DFT results

Q: What does HISS give for the (10-10) surface of Pt3Pd2Zn4 (P-3m1) (11.1 Å film)?
A: The calculated energy gap is 0.00 eV.

Task: estimate the r²SCAN result for the (001) surface of V4CuTe8 (F-43m) (16.1 Å film).
Answer: avg. NN distance r$_{NN}$ 2.615 Å, geometric slab thickness excluding atomic radii 14.04 Å and minimum nearest-neighbour distance 2.563 Å

Q: What does HISS give for a (101)-oriented Zr$_4$In$_2$N surface (I4$_1$/amd, tetragonal) (8.7 Å thick) (remark: doubtful: it includes the strain energy of another functional's geometry)?
A: The surface formation energy is 1.86 J m-2.

Q: What does r²SCAN give for V$_{Ir}$ (q = 0) (13-fold site) in Ti$_2$Ir$_6$B (P4/mmm, tetragonal) (supercell of 36 atoms)?
A: The density of states within about 0.4 eV of the Fermi energy is 0.383 states/eV per atom.